| formula | space group | system | functional | result |
|---|---|---|---|---|
| CuScAlO4 | P2/c | - | r2SCAN | calculated minimum direct band gap 1.40 eV |
| Mn2AlC | P63/mmc, #194 | double counting: fixed, bands: pbesol, kelvin: 600 | PBEsol+DMFT at 600 K with a fixed double counting, paramagnetic | paramagnetic DMFT band gap 0.0 eV; m*/m_DFT from DMFT 3.83; Sommerfeld coefficient γ per formula unit from DMFT 101.2 mJ/(mol K²); largest PM-state long-lived site magnetic moment along one axis calculated with DMFT 1.53 Bohr magnetons; largest single-axis instantaneous local moment from dynamical mean-field theory 2.39 Bohr magnetons |
| GeV4O8 | F-43m | - | r2SCAN | formation energy per atom -2.35 eV atom⁻¹ |
| RhC2O5 | P21/c | - | r2SCAN+rVV10 | V/N 12.8 Å³ per atom |